Ta-doped WSe₂ (10^20.7 cm⁻³) grown at 1000 °C with an anion share of 0.85 | VASP (PBEsol with hybrid band edges) (remark: an upper limit) | log10 of the compensating charge density in e/cm³ 12
BAs, doped with 10^19.42 cm⁻³ Be, grown at 775 °C with anion share 0.5 and 10^−3 bar of hydrogen, annealed at 575 °C | HSE (25% exact exchange, 33% in cubic BN) defect energies in mass action (remark: an upper limit) | log10 of the compensating charge density in e/cm³ 12
Li-doped Cu₂O (10^17 cm⁻³) grown at 920 °C with an anion share of 1 | VASP (PBEsol with hybrid band edges) | log10 of the compensating charge density in e/cm³ 19.39 | supersaturation expressed as a chemical potential difference -0.930 eV
Li-doped CuBr (10^15 cm⁻³) grown at 150 °C with an anion share of 1 | HSE (33% exact exchange) defect energies with mass action (remark: an upper limit) | log10 of the compensating charge density in e/cm³ 12
Li-doped CuI (10^15 cm⁻³) grown at 200 °C with an anion share of 0.8 | HSE (33% exact exchange) defect energies in mass action (remark: an upper limit) | log10 of the compensating charge density in e/cm³ 12
WS2, doped with 10^20.5 cm⁻³ Nb, grown at 1100 °C with anion share 0.65 | Our DFT code (r2SCAN) (remark: an upper limit) | log10 of the compensating charge density in e/cm³ 12
10^19.88 cm⁻³ Ga-doped germanium grown at a temperature of 700 °C | VASP (PBEsol with hybrid band edges) (remark: an upper limit) | log10 of the compensating charge density in e/cm³ 12
Ge–45% Si alloy with gallium doping of 10^20.55 cm⁻³, grown at 600 °C under a hydrogen partial pressure of 10^−1 bar and post-annealed at 300 °C | Our DFT code (r2SCAN) (remark: an upper limit) | log10 of the compensating charge density in e/cm³ 12
Ta-doped MoS₂ (10^20.5 cm⁻³) grown at 1100 °C with an anion share of 0.9 | Our DFT code (r2SCAN) (remark: an upper limit) | log10 of the compensating charge density in e/cm³ 12
10^19.25 cm⁻³ Ga-doped silicon grown at a temperature of 900 °C | Our DFT code (r2SCAN) (remark: an upper limit) | log10 of the compensating charge density in e/cm³ 12
Ta-doped (10^20.7 cm⁻³) WSe₂ alloyed with 10% WS₂ and grown at 1100 °C with an anion share of 0.8 | VASP (PBEsol) (remark: an upper limit) | log10 of the compensating charge density in e/cm³ 12
magnesium-doped GaAs with a dopant concentration of 10^16.85 cm⁻³, annealed at 550 °C after growth at 580 °C, an anion share of 0.5 and a hydrogen partial pressure of 10^−1 bar | VASP (PBEsol with hybrid band edges) (remark: an upper limit) | log10 of the compensating charge density in e/cm³ 12
SiC (polytype 4H, dopant Ga, dopant concentration 10^17.4/cm³, growth temp. 1525 °C, anion share 1) | Our DFT code (r2SCAN) (remark: an upper limit) | log10 of the compensating charge density in e/cm³ 12
diamond (C), doped with 10^20.38 cm⁻³ B, grown at 1700 °C | HSE (25% exact exchange, 33% in cubic BN) defect energies in mass action (remark: an upper limit) | log10 of the compensating charge density in e/cm³ 12
Na-doped SnO (10^17 cm⁻³) grown at 400 °C with an anion share of 1 | Our DFT code (r2SCAN) (remark: an upper limit) | log10 of the compensating charge density in e/cm³ 12
Tl-doped SnS (10^17.7 cm⁻³) grown at 360 °C with an anion share of 1 | VASP (PBEsol with hybrid band edges) (remark: an upper limit) | log10 of the compensating charge density in e/cm³ 12
arsenic-doped WSe₂ with a dopant concentration of 10^17.1 cm⁻³, annealed at 425 °C after growth at 900 °C, an anion share of 0.3 and a hydrogen partial pressure of 10^−3.5 bar | VASP (PBEsol with hybrid band edges) (remark: an upper limit) | log10 of the compensating charge density in e/cm³ 12
MoS2 with 15% WS2, doped with 10^17.85 cm⁻³ P, grown at 650 °C with anion share 0.7 | VASP (PBEsol with hybrid band edges) (remark: an upper limit) | log10 of the compensating charge density in e/cm³ 12
(P, O)-codoped MoS₂ (10^19.3 and 10^16.6 cm⁻³, respectively) grown at 1100 °C with anion share 0.55 under a hydrogen partial pressure of 10^−4 bar and post-annealed at 600 °C | Our DFT code (r2SCAN) (remark: hydrogen from H2 or its compound with the anion, whichever gives it the lower chemical potential; an upper limit) | log10 of the compensating charge density in e/cm³ 12
ZnSe, doped with 10^16.89 cm⁻³ Na, grown at 1000 °C with anion share 0.31 | VASP (PBEsol with hybrid band edges) | log10 of the compensating charge density in e/cm³ 16.57 | log₁₀ solid solubility (cm⁻³) 18.36 | supersaturation expressed as a chemical potential difference -0.353 eV
ZnTe, doped with 10^16.7 cm⁻³ As, grown at 700 °C with anion share 0.6 | VASP (PBEsol with hybrid band edges) (remark: an upper limit) | log10 of the compensating charge density in e/cm³ 12
ZnTe, doped with 10^17.5 cm⁻³ P, grown at 500 °C with anion share 0.6 | HSE (33% exact exchange) defect energies in mass action (remark: an upper limit) | log10 of the compensating charge density in e/cm³ 12
crystal of AlSb grown under hydrogen at 10^−2.5 bar, anion share 0.5 and a temperature of 525 °C, with zinc doping of 10^18.5 per cm³ | Our DFT code (r2SCAN) (remark: an upper limit) | log10 of the compensating charge density in e/cm³ 12
GaAs, doped with 10^19.5 cm⁻³ Zn, grown at 550 °C with anion share 0.3 | Our DFT code (r2SCAN) (remark: an upper limit) | log10 of the compensating charge density in e/cm³ 12